DFT results

gas-phase ion-pair formation e⁻ + Al(hfac) → Al⁺ + hfac⁻ + e⁻, hfac: hexafluoroacetylacetonato | ωB97M-V//ωB97X-D3(BJ) (remark: not checked against measurements) | thermochemical threshold energy at 0 K 7.00 eV
gas-phase dissociative ionization e⁻ + SiCl2(SMe2) → SiCl(SMe2) + Cl⁺ + 2 e⁻ | ωB97M-V//ωB97X-D3(BJ) (remark: not checked against measurements) | thermochemical threshold energy at 0 K 17.37 eV
Rh2Si (space group Pnma) | RPBE (remark: not checked against measurements) | electron-phonon coupling constant λ 0.499 | transport electron-phonon coupling constant λ_tr (along a) 0.505 | transport electron-phonon coupling constant λ_tr (along b) 0.497 | transport electron-phonon coupling constant λ_tr (along c) 0.499 | logarithmic average phonon energy ω_log 16.4 meV
amorphous MoO3 with 4.1 × 10¹⁴ OH/cm² (model of Mo native oxide), reaction [C4H9S]* + MoCl5 → Cl* + [C4H9S]MoCl4 at a full inhibitor layer of butanethiol (bound by BuSH + OH* → C4H9S* + H2O; 4.1 per nm²), 1.46 nm² surface unit cell, gas-phase pressure of 10 Pa | transition-state theory on optB88-vdW//r2SCAN+rVV10 (remark: not checked against measurements; a lower path may exist; from a constrained structure, not a true saddle; one patch of a glass that a learned potential made; with estimated vibrations) | log10 of the net rate per site in s⁻¹, ignoring competing reactions (250 °C) -5.8 | log10 of the net rate per site in s⁻¹, ignoring competing reactions (400 °C) -4.6 | log10 of the net rate per site in s⁻¹, ignoring competing reactions (550 °C) -3.8
AlMe2(OiPr) adsorbed on Ru(0001), with a quarter layer of O in hcp hollows (2×2), coverage 0.99 per nm², intact | vdW-DF2 (remark: not checked against measurements; counts from the monomer, though the vapour can be largely dimers) | adsorption energy (negative if bound) -1.87 eV
alpha-Al2O3 (space group R-3c), Bi on Al's site, charge -2, atom: O with 3 Al at 1.81 to 1.91 Å, 1 Bi at 2.15 Å and 1 O at 2.28 Å, 2.2 Å from the defect | r2SCAN ΔSCF (remark: such values missed their lab check) | core-level O 1s binding-energy shift (relative to the perfect crystal) -1.50 eV | initial-state part of the O 1s shift (relative to the perfect crystal) -1.09 eV | final-state (screening) part of the O 1s shift (relative to the perfect crystal) -0.41 eV
α-cristobalite SiO2(101) with 4.9 single silanols per nm², reaction O-H* + MoCl5 → O-MoCl4* + HCl, 1.63 nm² cell | rev-vdW-DF2//r2SCAN+rVV10 (remark: not checked against measurements) | reaction energy (from the separated reactants to the adsorbed products) -0.84 eV | reaction energy (from the separated reactants to the separated products) -0.44 eV | desorption energy of the gaseous product 0.40 eV
O interstitial in amorphous InGaZnO4 (cooling rate 3 K/ps), where the defect of charge 0 is a peroxide species, first O coordinated to Ga at 1.98 Å and In at 2.13 Å, second to Zn at 2.01 Å and In at 2.23 Å | HISS (remark: a learned potential made the glass; not checked against measurements, and a related check on crystals missed; a single hole may be bound too weakly; one site in one model) | effective correlation energy U -0.28 eV
GaN (gallium(III) nitride), gallium monovacancy neighboring silicon on the gallium site, charge -1, spin 1/2, about C1 symmetry, nucleus: Ga with 4 N at 1.92 to 1.95 Å, 1.93 Å from the atom with the most spin | HSE06 | quadrupole coupling eQVzz/h of ⁶⁹Ga -12.4 MHz | field-gradient asymmetry η 0.68 | net spin on the atom (in its Voronoi cell) -0.002 electrons | net s spin on the atom (in its PAW sphere) -0.005 electrons | net p spin on the atom (in its PAW sphere) -0.011 electrons | net d spin on the atom (in its PAW sphere) 0.010 electrons
amorphous In-Ga oxide (In:Ga = 1:5), Ga atom (bonded to 4 O; 3.72 Å from the defect) at an O vacancy (charge +2; the missing O was bonded to 4 Ga; nearest metals Ga at 2.2 Å, Ga at 2.2 Å, Ga at 2.5 Å, Ga at 2.7 Å and Ga at 3.5 Å) | r²SCAN (remark: such values missed their lab check; a learned potential made the glass) | quadrupole coupling C_Q of ⁷¹Ga -15.7 MHz | field-gradient asymmetry η 0.41
HN(CH3)2* on tetragonal MoSi2(110) (Mo/Si termination) | rev-vdW-DF2 | zero-point energy change on adsorption 0.08 eV | net Bader charge on the adsorbate 0.04 e | work function change on adsorption (one adsorbate per 1.25 nm²) -0.70 eV | highest harmonic wavenumber of the adsorbate 3328 cm-1
amorphous In-Ga mixed oxide with a molar In-to-Ga ratio of 1:1, O atom (bonded to 1 In and 2 Ga at 1.86 to 2.15 Å), sample 4, generated by quenching, no defect introduced | r2SCAN with semicore states (remark: such values missed their lab check; a learned potential made the glass) | quadrupole coupling C_Q of ¹⁷O 4.19 MHz
N2* on Co(0001) | optB88-vdW//rev-vdW-DF2 (remark: the same calculation in rev-vdW-DF2 missed its lab check) | adsorption energy (negative if bound) -0.57 eV | formation energy (against NH3(g) and H2(g)) 0.97 eV
bare Pt(111), reaction RuCpEt(CO)2 → C9H9O2Ru* + H* (by C-H scission; RuCpEt(CO)2 = dicarbonyl(cyclopentadienyl)(ethyl)ruthenium), 1.07 nm² cell, gas at 10 Pa | transition-state theory on r2SCAN+rVV10 (remark: this method missed its lab check on sticking probabilities; its electronic state is in doubt; with estimated vibrations) | Arrhenius activation energy of the reaction from the adsorbed state (250 °C) 0.46 eV | log10 of the prefactor of the reaction from the adsorbed state in s⁻¹ (250 °C) 12.5 | log10 of the rate constant of the reaction from the adsorbed state in s⁻¹ (250 °C) 8.0 | log10 of the reverse rate constant in s⁻¹ (250 °C) 7.3 | log10 of the reaction probability per collision (250 °C) 0.0
AlN (aluminum nitride), interstitial hydrogen neighboring carbon on the nitrogen site, charge +1, spin 1/2, about Cs symmetry, nucleus: Al with 3 N at 1.84 to 1.85 Å and 1 C at 2.22 Å, 2.22 Å from the atom with the most spin | PBEsol on HSE06 geometries | quadrupole coupling eQVzz/h of ²⁷Al 18.7 MHz | net spin on the atom (in its Voronoi cell) 0.043 electrons
TiN(111)–orthorhombic Hf0.5Zr0.5O2–TiN(111) sandwich structure with its oxygen content raised by 5.6 atoms/nm², O atom (bonded to 3 Ti at 2.21 to 2.28 Å and 2 Zr at 2.23 to 2.24 Å; 2.5 Å from the defect's centre; 1.4 Å outside the electrode's outer plane that the polarization points away from) at an O vacancy (3.8 Å into the orthorhombic Hf0.5Zr0.5O2 from the electrode's outer plane that the polarization points away from) in a stack | LAK ΔSCF on r2SCAN geometries (remark: atoms' shifts narrowly missed their lab check; one small model of the interface; the oxide has a head-to-head domain wall; the shift's zero is unsure by a few tenths of an eV) | core-level O 1s binding-energy shift (relative to the mean line 3 to 5.5 Å from the metal in the orthorhombic Hf0.5Zr0.5O2 without the defect) -0.13 eV
substitutional Nb–S vacancy complex, with Nb at the W site, in freestanding monolayer 2H-WS2 | rev-vdW-DF2 (remark: such values missed their lab check) | transition level above valence band (0/-1) 0.49 eV | transition level below conduction band (0/-1) 1.37 eV | transition level relative to the vacuum level (0/-1) -5.44 eV
Cl_O defect in a-Ga-Zn-O (Ga/Zn = 1/5), O site originally coordinated by Ga (1.84 Å) and three Zn (1.96, 2.06, 2.15 Å), EF at the CBM, referenced to ½Cl2 and ½O2 | HISS (remark: a learned potential made the glass; not checked against measurements; one site in one model) | formation energy (charge +1) 2.44 eV
amorphous In-Ga-Zn oxide (In:Ga:Zn = 3:1:2), In atom (with a share of the trapped electrons; neighbours O at 2.16, 2.17 and 2.18 Å; nearest metal Zn at 3.11 Å; 2.23 Å from the defect) at an O vacancy holding one H (charge -1; as H on metal; the missing O was bonded to 2 In and 1 Ga; nearest metals Ga at 1.8 Å, In at 2.2 Å, In at 2.4 Å, Ga at 3.4 Å and Zn at 3.5 Å) | LAK ΔSCF on r2SCAN geometries (remark: not checked against measurements; a learned potential made the glass; it may ionize in a larger cell; metals trap two of the electrons, and in HSE06 such forms are almost never as stable as charge +1; without the cell's charged background, about 0.2 eV higher per unit of positive charge) | core-level In 3d binding-energy shift (relative to its element's mean in the defect-free film) -1.27 eV
reaction Al(Me-amd)Cl2* → AlCl2* + Me-amd* on Al-terminated RuAl(100), Me-amd: N,N'-dimethylacetamidinate | rev-vdW-DF2 (remark: this method missed its lab check) | activation barrier from the adsorbed reactant 1.50 eV | energy of the transition state relative to the gas-phase reactant -0.87 eV
near-interfacial V_O in an amorphous Al2O3/InGaZn4O7 bilayer, both layers amorphous, 1.4 Å into the amorphous InGaZn4O7 from interface 2, total charge 0, reaction: the O vacancy + H2 → 2 H on its cations | r2SCAN+rVV10 (remark: one path at one site in one model; not checked against measurements) | reverse barrier 1.21 eV
one Mg atom on free-standing monolayer 1T-TiS2 with one S vacancy in the upper face, at the transition state for passing through | r2SCAN+rVV10 | deformation energy of the sheet 3.55 eV
an extra Bi atom in fluorosilicate glass (SiOF) with 7% F, charge +2, mean over cells' lowest sites | r²SCAN (remark: the glass is a bond-switching model) | Bader charge of Bi 1.53 e | net spin moment 1 μB
gas-phase electron-impact dissociative ionization SiF4 + e⁻ → F⁺ + SiF3 + 2e⁻ | PBE0-D3(BJ)//ωB97X-D3(BJ) (remark: not checked against measurements) | thermochemical threshold energy at 0 K 24.17 eV
the reaction cyclo[CCH(O)CH2CH2CCHCHCH]* → cyclo[C(O)CCHCHCHCCH2CH2]* + H* on Rh(211) | r2SCAN+rVV10//rev-vdW-DF2 (remark: not checked against measurements; the slab's lower magnetic state isn't used) | reaction energy (each species adsorbed separately) -0.29 eV
the gas-phase addition OsO4 + H2 → OsO2(OH)2 | ωB97M-V//ωB97X-D3(BJ) (remark: not checked against measurements) | reaction enthalpy at 298 K -168.4 kJ/mol | Gibbs energy of reaction at 100 °C and 1 bar -133.7 kJ/mol | Gibbs energy of reaction at 200 °C and 1 bar -124.1 kJ/mol | Gibbs energy of reaction at 300 °C and 1 bar -114.4 kJ/mol | Gibbs energy of reaction at 400 °C and 1 bar -104.7 kJ/mol
CH3N(CH)CH3* on Cu(111) | rev-vdW-DF2 | shortest bond from adsorbate C to surface Cu 2.01 Å | longest C-N bond length within the adsorbate 1.46 Å
the gas-phase dissociation CH2(SiH3)2 → SiH3CH2SiH2 + H, parent molecule: 1,3-disilapropane | B2GP-PLYP-D3(BJ)//ωB97X-D3(BJ) (remark: not checked against measurements) | bond dissociation energy at 0 K 3.81 eV
gaseous CHBr2, name: dibromomethyl radical | B2GP-PLYP-D3(BJ)//ωB97X-D3(BJ) (remark: not checked against measurements) | vertical ionization energy 8.25 eV | vertical electron affinity 0.55 eV | adiabatic electron affinity 1.62 eV | anion vertical detachment energy 2.64 eV
an extra K atom in amorphous InGaZnO4, charge +1, Fermi level at mid-gap, mean over cells' lowest sites | HSE06 on r2SCAN geometries (remark: not checked against measurements; a learned potential made the glass) | solution energy (against a free K atom) -3.41 eV
a-HfO2 (6.7 OH/nm²), tetrakis(tert-butoxo)hafnium adsorbed on a full inhibitor layer of butylphosphonic acid (bound by BuPO3H2 + OH* → PC4H10O3* + H2O; 3.3 per nm²), less one molecule per cell,, 1.19 nm² periodic slab model | transition-state theory on r2SCAN+rVV10 (remark: not checked against measurements; crowded by its periodic images; one patch of a glass that a learned potential made; with estimated vibrations) | Arrhenius activation energy of molecular desorption (250 °C) 1.15 eV | log10 of the prefactor of molecular desorption in s⁻¹ (250 °C) 20.8 | log10 of the rate constant of molecular desorption in s⁻¹ (150 °C) 7.1 | log10 of the rate constant of molecular desorption in s⁻¹ (250 °C) 9.7 | log10 of the rate constant of molecular desorption in s⁻¹ (350 °C) 11.5
Si0.5Ge0.5(100)-(2×1), initially with one H on each dimer atom, in which 6.5 H per nm² have been swapped for Cl, reaction H(surface) + 1/2 Cl2(g) → Cl(surface) + 1/2 H2(g), in-plane supercell area: 1.23 nm2 | rev-vdW-DF2//r2SCAN+rVV10 (remark: r2SCAN+rVV10 missed its lab check on metals; one random arrangement of the alloy) | mean reaction energy (from zero up to this coverage) -1.58 eV